Calculated properties

[DFT-LDA] Mo3MnAl2 (P4mm): density of states within about 0.4 eV of the Fermi level = 0.707 states/eV per atom
[r2SCAN+D4] LaOBiTe2(110) slab (No. 129), 8.5 Å film: ionization potential = 4.54 eV